When O vacancy with added H near the amorphous HfO2/amorphous SiO2 interface (1.2 Å into the amorphous HfO2 from interface 1) is calculated with HISS (remark: one site in one model; a metastable level in HSE06; the passivant doesn't stay bonded at the defect; includes a wider rearrangement of the stack; the same calculation in HSE06 missed its lab check), the thermodynamic transition level ε(+3/+2) relative to the valence band maximum of amorphous HfO2 is 5.08 eV.

We ran LAK on r²SCAN geometries on a Ga atom (neighbours O at 1.81, 1.82, 1.88 and 1.90 Å; nearest metal Zn at 3.01 Å; 2.41 Å from the defect) at interstitial H (charge +1; as a hydroxyl; nearest metals Ga at 2.4 Å, Zn at 2.7 Å, Zn at 2.9 Å, Zn at 2.9 Å and Ga at 3.1 Å) in amorphous InGaZnO4 with a low mass density of 5.24 g cm⁻³ (remark: such values missed their lab check; a learned potential made the glass) and found that its ⁷¹Ga quadrupolar coupling constant C_Q is -10.9 MHz and its electric-field-gradient (EFG) asymmetry η is 0.45.

When the gas-phase reaction Rh(Me-amd)(C2H4)2 + NH3 → Rh(NH2)(C2H4)2 + HMe-amd (Me-amd: N,N'-dimethylacetamidinato) is calculated with transition-state theory on r²SCAN-D4//PBE0-D3(BJ) (remark: not checked against measurements; the saddle lies below the separated products; the barrier from the reactants' complex may be much higher), the log10 of the rate per molecule in s⁻¹ at a co-reactant partial pressure of 100 Pa and 200 °C is -5.2, the log10 of the rate per molecule in s⁻¹ at a co-reactant partial pressure of 100 Pa and 300 °C is -2.8 and the log10 of the rate per molecule in s⁻¹ at a co-reactant partial pressure of 100 Pa and 400 °C is -1.0.

We ran DFT-r2SCAN on Si-terminated C40 VSi2(10-11) with a flat, clean surface (cut with its top layer 0.52 Å above the next (Si/V) layer, primitive surface cell) (remark: not checked against measurements) and found that its R_inter (fraction of electrons reflected into another band) is 0.16.